Formula; System; Theory; Remark; ε11^S (static, ⊥ c); κ33 (static, fixed strain)
wurtzite Al0.67Sc0.33N doped with 8.33% La on the cation sites; (0001) thin film under 0% biaxial strain, one quasirandom Al28Sc16La4N48 supercell; DFT (LDA); not checked against measurements; 11.75; 16.01
wurtzite-type AlN with calcium substituted on 8.33% and vanadium on 4.17% of the cation sites; stress-free, Al42Ca4V2N48 SQS supercell, one configuration; DFT-r2SCAN; -; 8.85; 10.61
wurtzite-type GaN with calcium substituted on 8.33% and germanium on 8.33% of the cation sites; stress-free, Ga40Ca4Ge4N48 SQS supercell, one configuration; DFT-r2SCAN; not checked against measurements; 10.15; 11.18
wurtzite Al0.75Sc0.25N doped with 2.08% B on the cation sites; stress-free, Al35Sc12BN48 SQS supercell, one configuration; DFT-r2SCAN; -; 9.33; 12.24
wurtzite GaN with Ca on 16.7% of the cation sites and Hf on 16.7% of the cation sites; (0001) film at 0% biaxial strain, one quasi-random Ga32Ca8Hf8N48 cell; DFT-r2SCAN; not checked against measurements; 11.08; 13.72
wurtzite Al0.67Sc0.33N with Zn on 4.17% of the cation sites and O on 4.17% of the anion sites; stress-free, one quasi-random Al30Sc16Zn2N46O2 cell; DFT-r2SCAN; -; 9.49; 14.29
wurtzite GaN with Sc on 8.33% of the cation sites; (0001) film at +1% biaxial strain, one quasi-random Ga44Sc4N48 cell; DFT (LDA); not checked against measurements; 10.31; 11.55
wurtzite AlN doped with 33.3% Sc on the cation sites; stress-free, Al32Sc16N48 SQS supercell, one configuration; DFT-PBEsol; -; 9.97; 13.91